Simulation summary

Si(100)-(2×1) slab with one OH at the same end of every dimer in a row and one H at the opposite end, Br atom (bonded to Ti; one of 4 alike) of intact adsorbed TiBr4, surface coverage 0.85 nm⁻² / r2SCAN ΔSCF on r2SCAN+rVV10 geometries (remark: not checked against measurements; the surface is metastable, as it has a lower form; less sure, as electrons probably drifted into a level that the hole pulls down) / EB(Br 3d5/2) − EB(Br 3d5/2, Br bonded to Ti in TiBr4 gas) -2.27 eV / final-state contribution to the Br 3d5/2 core-level shift relative to Br bonded to Ti in gas-phase TiBr4 -1.33 eV
gaseous indium tribromide (InBr3), Br atom (bonded to In; one of 3 alike), gas phase, single molecule / all-electron r2SCAN ΔSCF on r2SCAN+rVV10 geometries (remark: its lab check passed, but lacked some of these elements) / EB(Br 3d5/2) − EB(Br 3d5/2, Br bonded to H in HBr gas) -1.25 eV